DFT results

CuGa<sub>2</sub>Se<sub>4</sub>O<sub>12</sub> [P2<sub>1</sub>/c]
functional: r2SCAN+U+rVV10
volume per atom: 13.5 Å3/atom

ScSbSe [P4/nmm], neutral vacancy on the selenium sublattice (VSe)
functional: DFT (r2SCAN)
ΔM<sub>tot</sub> per vacancy: 0.00 μ_B

Ti4MoIr3 [I4/mmm]
functional: DFT (r2SCAN)
shear modulus of elasticity: 85 GPa
E-modulus: 228 GPa

Al<sub>2</sub>SiTe [I-42d]
functional: DFT (r2SCAN)
compression modulus: 58 GPa

kesterite-type ZnAg<sub>2</sub>GeS<sub>4</sub>
functional: the study of doping limits (r2SCAN+rVV10, against HSE06's band edges)
CBM energy minus n-type Fermi-level pinning energy: 0.638 eV
p-type doping limit above the VBM: 0.26 eV

(11-1)-oriented HgGeSe surface [P2<sub>1</sub>/m]
functional: r2SCAN+rVV10
remark: perhaps lowered by a distortion
surface formation energy: 0.38 J m-2

CrLaOS<sub>2</sub> [Pnma]
functional: r2SCAN+rVV10
shear modulus of elasticity: 55 GPa
E-modulus: 140 GPa

KMgP [P4/nmm]
functional: r2SCAN+rVV10
net magnetic moment μ: 0.00 μB/atom

(01-12)-oriented Tb<sub>2</sub>SeS surface [R3m]
functional: DFT (r2SCAN)
remark: on the Tb side of (01−12), next to Tb
r2SCAN NH<sub>3</sub>* dissociation barrier: 0.55 eV
NH<sub>3</sub> dissociated-state energy with the fragments next to each other (r2SCAN meta-GGA): -2.90 eV
E<sub>TS</sub> for NH<sub>3</sub> dissociation in r2SCAN: -0.467 eV

Cr<sub>8</sub>CaSr<sub>7</sub>O<sub>32</sub> [P1]
functional: DFT (r2SCAN)
ρ: 3.87 g/cc
decomposition energy (negative if stable): 5 meV/atom
cohesion energy: 5.32 eV per atom

(-113)-oriented Al<sub>4</sub>W<sub>11</sub> surface [P-1]
functional: DFT (r2SCAN)
vacuum work function: 5.00 eV

Mn2Ru7 [P-3m1]
functional: DFT (r2SCAN)
theoretical energy band gap: 0.00 eV

(010)-oriented RuCa<sub>35</sub>N<sub>12</sub>Te<sub>18</sub> surface [P1]
functional: r2SCAN+rVV10
remark: may be polar
surface formation energy: 0.92 J m-2

ZnAl2O4 spinel [Fd-3m]
functional: r2SCAN0
formation energy: -2.98 eV per atom
measured: formation enthalpy -493.6 kcal/mol, or -3.058 eV/atom (gahnite, 298 K)

Pt<sub>8</sub>Sc [I4/mmm]
functional: DFT (r2SCAN)
formation energy: -0.52 eV per atom

(131)-oriented Ta<sub>2</sub>Ti<sub>3</sub>B<sub>6</sub> surface [Cmmm], slab: large
functional: DFT (r2SCAN)
ΔE<sub>ads</sub>(OH) at the r²SCAN level: -1.699 eV

(100)-oriented Ir<sub>4</sub>Ru<sub>5</sub> surface [I4/mmm]
functional: DFT (r2SCAN)
surface formation energy: 3.17 J m-2

TaTlS<sub>3</sub> [Pnma]
functional: DFT (r2SCAN)
shear modulus of elasticity: 17 GPa
E-modulus: 44 GPa

Mg<sub>2</sub>SnO<sub>4</sub> (magnesium orthostannate) [P4<sub>1</sub>22], (210) surface
functional: DFT (r2SCAN)
surface formation energy: 1.57 J m-2

Ca5Bi3O [P63/mcm], (10-11) surface
functional: DFT (r2SCAN)
surface formation energy: 0.48 J m-2

(101)-oriented AlTi<sub>6</sub>C<sub>4</sub> surface [Pmma]
functional: DFT (r2SCAN)
surface formation energy: 2.45 J m-2

AlIn<sub>2</sub>N<sub>3</sub> [Cmc2<sub>1</sub>]
functional: r2SCAN, without spin-orbit coupling, over all directions
average electron effective mass: 0.15 m0

Al<sub>3</sub>Ru<sub>2</sub>Ni [Cmmm]
functional: DFT (r2SCAN)
formation energy: -0.78 eV per atom

Y3Fe2Ru4 [P-1], (120) surface
functional: r2SCAN+rVV10
surface formation energy: 2.24 J m-2